DFT results

Sc$_2$RuIn (space group P4/mmm) / PBEsol + Boltzmann transport with electron-phonon scattering (remark: the same calculation in r2SCAN missed its lab check on Hall coefficients for a constant mean free path) / ordinary Hall coefficient R$_0$ at 295 K in a weak field parallel to a (negative for electron-like carriers) 2.91 ×10⁻¹⁰ m³/C / weak-field ordinary Hall constant at 295 K for a c-axis field (positive if hole-like) 7.83 ×10⁻¹⁰ m³/C / direction-averaged ordinary low-field Hall coefficient R$_H$ at 295 K (negative for electrons) 4.55 ×10⁻¹⁰ m³/C / phonon-limited μ$_H$ at 295 K (from directional averages) 33 cm²/Vs